DFT results

compound	system	functional	remark	principal ¹⁴N hyperfine value (smallest in size) [MHz]	principal ¹⁴N hyperfine value (middle in size) [MHz]	principal ¹⁴N hyperfine value (largest in size) [MHz]	core-polarization part of the isotropic ¹⁴N hyperfine coupling [MHz]
β-Si₃N₄	phosphorus substitutional on nitrogen, charge +1, spin 1/2, on the N site with 3 Si at a mean 1.73 Å, about C3h symmetry, nucleus: N with 3 Si at 1.73 Å, 5.77 Å from the atom with the most spin, mean of 2 alike	hybrid DFT (HSE06)	this charge is never the stable one	0.19	0.19	1.19	-0.28